CaMg2Ag [Cmcm, no. 63] / r²SCAN / real part of the dielectric function at 633 nm: -11 / imaginary part of the dielectric constant at a wavelength of 633 nm: 11
MgAu4Zn2Ga [R-3m, no. 166] / r²SCAN / real part of the dielectric function at 633 nm: -21 / imaginary part of the dielectric constant at a wavelength of 633 nm: 23
ordered Mg1.5Zn3.5Cu [R-3m, no. 166] / r²SCAN / real part of the dielectric function at 633 nm: -25 / imaginary part of the dielectric constant at a wavelength of 633 nm: 25
LaMgPdSi2 [I-4m2, no. 119] / r²SCAN / real part of the dielectric function at 633 nm: 2.9 / imaginary part of the dielectric constant at a wavelength of 633 nm: 15